{"compound": "Ca2ScSi2", "space_group": "P4/mbm", "method": "DFT-r2SCAN", "incompressibility [GPa]": 61}
{"compound": "LiLuCr2O8", "space_group": "I-4", "method": "DFT-r2SCAN", "cell volume per atom [Å3/atom]": 11}
{"compound": "CaCo2SiAs", "space_group": "P4/mmm", "method": "DFT-r2SCAN", "incompressibility [GPa]": 98}
{"compound": "ScTiBe2Si2", "space_group": "P-3m1", "method": "DFT-r2SCAN", "cell volume per atom [Å3/atom]": 14}
{"compound": "ScW2Rh", "space_group": "P4mm", "system": "without spin polarization", "method": "DFT-r2SCAN", "cell volume per atom [Å3/atom]": 16}
{"compound": "Hf9Zr4Fe23", "space_group": "C2/m", "method": "DFT-r2SCAN", "magnetic moment [Bohr magnetons per atom]": 1.1}
{"compound": "Sr3BiI3", "space_group": "R-3c", "method": "DFT-r2SCAN", "density ρ [g cm⁻³]": 4.90, "ΔE vs. competing phases [meV/atom]": 8, "atomization energy per atom [eV per atom]": 3.28}
{"compound": "NaAgS", "space_group": "Cmcm", "method": "r2SCAN+rVV10", "cell volume per atom [Å3/atom]": 20}
{"compound": "CuCd2(PO4)2", "space_group": "P-1", "method": "DFT-PBE", "magnetic moment [Bohr magnetons per atom]": 0.0}
{"compound": "ordered Hf0.5Ti0.5NCl", "space_group": "P2/m", "method": "DD-r2SCANH with spin-orbit coupling", "calculated bandgap [eV]": 2.5}
{"compound": "BC3", "space_group": "P63/mmc", "method": "r2SCAN+rVV10", "cell volume per atom [Å3/atom]": 10}
{"compound": "GdAg4Si2", "space_group": "Cmmm", "method": "DFT-r2SCAN", "cell volume per atom [Å3/atom]": 18}
{"compound": "ordered Hf0.5Zr0.5I2", "space_group": "P2_1/m", "method": "r2SCAN+rVV10", "magnetic moment [Bohr magnetons per atom]": 0.0}
{"compound": "ThZnAs2", "space_group": "P3m1", "method": "DFT-r2SCAN", "magnetic moment [Bohr magnetons per atom]": 0.0}
{"compound": "RbMnTaS4", "space_group": "Ama2", "method": "r2SCAN+rVV10", "density ρ [g cm⁻³]": 3.75, "ΔE vs. competing phases [meV/atom]": 70, "atomization energy per atom [eV per atom]": 4.76}
{"compound": "KAuI2", "space_group": "I4/mcm", "method": "DFT-r2SCAN", "magnetic moment [Bohr magnetons per atom]": 0.0}
{"compound": "GaVMo2O6", "space_group": "R-3", "method": "r2SCAN+U", "remark": "the magnetic order is undecided", "magnetic moment [Bohr magnetons per atom]": 0.0}
{"compound": "Li2Mg3Te4", "space_group": "P-42m", "method": "HSEsol", "magnetic moment [Bohr magnetons per atom]": 0.0}
{"compound": "Li3CrF6", "space_group": "C2/m", "method": "r2SCAN+U", "E_form [eV per atom]": -3.1}
{"compound": "CaSn2I6", "space_group": "R-3m", "method": "r2SCAN+rVV10", "E_form [eV per atom]": -1.0}
{"compound": "Ag3SCl", "space_group": "Pm-3m", "method": "DFT-r2SCAN", "calculated minimum direct band gap [eV]": 2.49}
{"compound": "CrI2", "space_group": "P312", "method": "r2SCAN+rVV10", "E_form [eV per atom]": -0.5, "expt.": "CrI2 (phase not stated): formation enthalpy -156 kJ/mol (298 K)"}
{"compound": "Cs2NaTcBr6", "space_group": "Fm-3m", "method": "r2SCAN+rVV10", "cell volume per atom [Å3/atom]": 32}
{"compound": "PNH3Cl3", "space_group": "Cm", "method": "r2SCAN+D4", "density ρ [g cm⁻³]": 1.77, "ΔE vs. competing phases [meV/atom]": 113}